Within r²SCAN, RhNiVNb (space group Pmmm, #47) is found to have a spectral reflectance R(λ) at 450 nm of 58 %, a spectral reflectance R(λ) at 550 nm of 59 %, a spectral reflectance R(λ) at 633 nm of 63 % and a spectral reflectance R(λ) at 650 nm of 64 %.

NpTl2Cs3F9 (space group P-3m1, #164) was studied in r2SCAN+U, where its net magnetization equals 0.093 T.

Within r²SCAN, RhRuCaP2 (space group I-4m2, #119) is found to have an elastic stiffness constant C11 of 291 GPa, an elastic stiffness constant C12 of 119 GPa, an elastic stiffness constant C13 of 67.5 GPa, an elastic stiffness constant C33 of 134 GPa, an elastic stiffness constant C44 of 79.0 GPa and an elastic stiffness constant C66 of 143 GPa.

Within r²SCAN, SnSc4O (space group C2/c, #15) is found to have an O 2p electron count per atom (filled states) of 4.9 and a centroid of the occupied O 2p PDOS (EF = 0) of -6.44 eV.

Within r2SCAN+rVV10, C12H24N2O6S2V (space group P1, #1) is found to have an energy above hull (E_hull) of 116 meV/atom, an atomization energy per atom of 4.44 eV/atom and a theoretical density of 1.64 g cm⁻³.

Y3Mg2C (space group Cmmm) was studied in r²SCAN, where its rigidity modulus equals 30.0 GPa, its E equals 74.7 GPa, its Poisson's ratio (μ) equals 0.24, its theoretical density equals 3.64 g cm⁻³, its inverse volume compressibility equals 47.2 GPa and its universal anisotropy factor AU equals 1.1.

Within r2SCAN+rVV10, TlTaOBr4 (space group C2) is found to have an effective mass of holes at 4° to the c-axis of 0.31 m₀, a hole eff. mass (4° from bc-plane normal) of 1.4 m₀ and a mh* along b of 1.9 m₀.

Within r²SCAN, Ga2Ni2Y (space group I4/mmm, #139) is found to have a volume of 16 A^3/atom.

Within r²SCAN, RuLuO4 (space group P2_1/c, #14) is found to have a calculated min. direct gap of 0.79 eV.

Within r²SCAN, AuPd9Te2 (space group P4/mmm, #123) is found to have a ΔEf of -0.2 eV/atom.

SmCuIn (space group P-62m) was studied in r²SCAN, where its absorption cross section per unit volume of a small sphere in water from 400 to 700 nm equals 15 μm²/μm³ and its absorption cross section per unit volume of a small sphere in water from 700 to 1350 nm equals 5.3 μm²/μm³.

Within r2SCAN+U, TcCuF7 (space group C2/c, #15) is found to have a Bader volume averaged over Cu sites of 9.0 Å^3, a Bader volume averaged over Tc sites of 9.3 Å^3 and a Bader volume averaged over F sites of 15.0 Å^3.

C11H16ClNO2 (space group P-1, #2) was studied in r2SCAN+rVV10 shifted to the HSE06 gap, where its n∞ equals 1.69, its electronic dielectric constant equals 2.86, its refractive index at 589 nm equals 1.72, its long-wavelength birefringence equals 0.219, its refractive-index anisotropy at 589 nm equals 0.246 and its Abbe number equals 29.

Within r2SCAN+U+rVV10, RbCaMnCl5 (space group C2/c) is found to have a rubidium electric field gradient (Vzz) of 4.50 ×10²¹ V/m², a (Vxx − Vyy)/Vzz at the Rb site of 0.03, a magnitude of the Rb quadrupole coupling constant of 14.5 MHz, a max. NQR freq. (Rb) of 7.27 MHz, a calcium electric field gradient (Vzz) of -2.89 ×10²¹ V/m² and a (Vxx − Vyy)/Vzz at the Ca site of 0.15.

Within r2SCAN+U+rVV10, CoAgCl3 (space group C2/c, #15) is found to have an energy above hull (E_hull) of 54 meV/atom and a theoretical density of 3.88 g cm⁻³.

Within r²SCAN, Mo2Ni3Si (space group Amm2) is found to have a volume of 12 A^3/atom.

Within r2SCAN+U shifted to the HSE06 gap, MoKP2O7 (space group P2_1/c, #14) is found to have a RI at 589 nm (vibration direction 17° from a) of 1.71, a principal index of refraction at λ = 589 nm with vibration direction 34° from c of 1.72 and a refractive index n along [010] at λ = 589 nm of 1.73.

Within HSE, C8H24O12Si8 (space group R-3) is found to have a calculated min. direct gap of 7.44 eV and a calculated band gap with SOC of 7.44 eV.

PdLaF7 (space group P2_1/c, #14) was studied in r²SCAN, where its density-of-states mass of conduction electrons equals 17 m₀, its effective density of states in the conduction band at 300 K equals 1.8e+21 per cm³, its energy of the next conduction band above the lowest one equals 0.00 eV, its effective mass (holes) equals 7.5 m₀, its hole DOS effective mass equals 13 m₀ and its valence band effective density of states Nv at 300 K equals 1.2e+21 per cm³.

Sn3PdHf5 (space group P6_3/mcm, #193) was studied in r²SCAN, where its ΔEf equals -0.5 eV/atom.

Within r²SCAN, Co2AuZn3 (space group Cmmm) is found to have an imaginary part of the interband dielectric function at 0.5 eV of 42, an imaginary part of the interband dielectric function at 0.75 eV of 23, an imaginary part of the interband dielectric function at 1 eV of 15, an imaginary part of the interband dielectric function at 1.25 eV of 15, an imaginary part of the interband dielectric function at 1.5 eV of 18 and an imaginary part of the interband dielectric function at 2 eV of 19.

Within r²SCAN, BaPd6As2 (space group P4/mmm) is found to have a spectral reflectance R(λ) at 450 nm of 55 %, a spectral reflectance R(λ) at 550 nm of 62 %, a spectral reflectance R(λ) at 633 nm of 60 % and a spectral reflectance R(λ) at 650 nm of 60 %.

RuRhSi2 (space group Cm) was studied in r²SCAN, where its volume equals 13 A^3/atom.

Within r2SCAN+rVV10, K2Ba3I8 (space group C2/m) is found to have a shortest Ba–I bond length of 3.39 angstrom and a shortest K–I bond length of 3.51 angstrom.

Within r²SCAN, CsAgInF6 (space group Imma) is found to have a hole effective mass along [001] of 4.8 m₀, a mh* along b of 7.0 m₀ and an a-axis hole effective mass of 13 m₀.

Within r²SCAN, TaWIr2 (space group Pmma) is found to have an imaginary part of the interband dielectric function at 0.5 eV of 49, an imaginary part of the interband dielectric function at 0.75 eV of 25, an imaginary part of the interband dielectric function at 1 eV of 22, an imaginary part of the interband dielectric function at 1.25 eV of 22, an imaginary part of the interband dielectric function at 1.5 eV of 22 and an imaginary part of the interband dielectric function at 2 eV of 21.

Cu2AgRbBr4 (space group I222, #23) was studied in r2SCAN+rVV10 shifted to the HSE06 gap, where its n∞ equals 1.90, its electronic dielectric constant equals 3.60, its refractive index at 589 nm equals 1.95, its long-wavelength birefringence equals 0.067, its refractive-index anisotropy at 589 nm equals 0.063 and its Abbe number equals 23.

Ag8Te3Se (space group P1) was studied in r2SCAN shifted to the HSE06 gap, where its calculated onset–gap separation (E_onset − E_gap) equals 0.15 eV, its photon energy hν at the 10 per micron onset of direct absorption equals 1.68 eV, its 589 nm absorption coefficient due to k-conserving transitions equals 19 per μm and its theoretical maximum power conversion efficiency of a 0.5 μm thick solar cell from direct absorption equals 16.6 %.

Sr3Pd8Cu (space group R3m) was studied in r²SCAN, where its shortest Pd–Cu bond length equals 2.66 angstrom, its NN Pd–Pd separation equals 2.69 angstrom and its shortest Sr–Pd bond length equals 3.04 angstrom.

Within r²SCAN, Pd6ZrSb (space group P4/mmm, #123) is found to have a NN Pd–Pd separation of 2.79 angstrom, a shortest Zr–Pd bond length of 2.81 angstrom and a shortest Pd–Sb bond length of 2.84 angstrom.

Na3BiNp2Se6 (space group C2/m) was studied in HSE, where its calculated band gap Eg equals 2.4 eV.

Within r²SCAN, Sc4CPS2 (space group P2/m) is found to have a shortest Sc–C bond length of 2.36 angstrom, a shortest Sc–P bond length of 2.55 angstrom and a shortest Sc–S bond length of 2.59 angstrom.